Formula & Symmetry & Case & Theory & Remark & Result & measured \\
\hline
In$_2$GaAsP$_2$ & #9 & - & PET-OMAD-S (machine-learned potential) & - & shear modulus (Hill average) 31.62 GPa; Young's modulus (Hill average) 81.58 GPa; highest zone-centre vibration of the computed cell 347.9 cm⁻¹; energy of mixing from Ga3AsP2 and In3AsP2 in the Cmc21 structure 2.684 meV/atom; Poisson's ratio (Hill average) 0.290; Vickers hardness (empirical estimate) 4.775 GPa & - \\
Ga$_2$AlAs$_3$(110) slab & #36 & 11.8 Å thick layer & DFT-LDA & - & ionization energy 5.3 eV & - \\
TiCl4 & P2/c & - & PBE+D3(BJ) & - & mean distance from Cl to its nearest neighbour 2.273 Å & - \\
KYF$_4$ & - & (11$\bar{2}$0)-oriented film, ca. 8 Å thick, in the ordered crystal's own setting, outermost K sites occupied by Rb & GGA-PBE & - & mean distance to the nearest neighbour 2.275 Å; height between the outermost atoms 6.710 Å; distance from a replaced site to the nearest atom of the rest of the film 2.816 Å & - \\
NaLiTa2O6 & R3 & neutral He interstitial, 40-atom cell, from the pure elements & PET-OMat-S+D3(BJ) (machine-learned potential) & - & formation energy 0.9 eV & - \\
RhB & P63/mmc & C substituting for B, 1 in 16 & GGA-PBE & - & density of states within about 0.4 eV of the Fermi level 0.155 states/eV per atom & - \\
rock-salt SnTe & Fm-3m & (001) surface, 6.3 Å film & DFT-LDA & - & calculated smallest direct gap 0.500 eV & bulk SnTe (rock-salt, Fm-3m): band gap = 0.3 eV (0 K, direct) \\
hexagonal diamond Sn & P63/mmc & (0001) surface, 7.6 Å film, hydrogen-capped & DFT-LDA & - & ionization energy 4.7 eV & - \\
TiVP2Te6 & C2 & sheet, 1 layer & rVV10 & - & magnetic moment 0.3 μB per atom & - \\
Nb$_4$RuAlC$_2$ & #164 & substitutional boron on the carbon site (site 1 of 3), dopant: B, 25% & GGA-PBE & doubtful: the average over energy may be far from the value at the Fermi level itself, and can even change the other way & density of states within about 0.4 eV of the Fermi level 0.500 states/eV per atom & - \\
LaIrSi3 & I4mm & (100) surface, 6.4 Å film & SevenNet-0 (machine-learned potential) & - & surface energy 1.1 J/m² & - \\
PtSeTe & P3m1 & neutral Se vacancy, 27-atom cell, from the pure elements & GGA-PBE & doubtful: it includes the strain energy of another functional's geometry & formation energy 1.4 eV & - \\
YNbO$_4$ & #13 & substitutional zirconium on the yttrium site, 1 out of 4 & r²SCAN & - & lattice constant a 5.092 Å; lattice constant b 5.356 Å; lattice constant c 5.266 Å; mean distance from the doped site to its 8 nearest neighbours 2.232 Å; change in volume per atom -2.460 % & - \\
Ca$_2$TiSnO$_6$ & #123 & - & vdW-DF-C09 & - & volume 12 Å³ per atom & - \\
L10 FeNi & P4/mmm & (110) surface, 3.5 Å film & MACE-MPA-0 (machine-learned potential) & - & surface energy 2.1 J/m² & - \\
SnSiO$_4$ & #88 & - & GGA-PBE & - & volume 10 Å³ per atom & - \\